Calculated properties

According to r2SCAN+rVV10, Ba3Cr2O8 (space group R-3m) has a shear modulus μ of 37 GPa and an elastic modulus of 98 GPa.
According to r2SCAN+rVV10, 1T-NbTe2 has a shear modulus μ of 25 GPa and an elastic modulus of 60 GPa.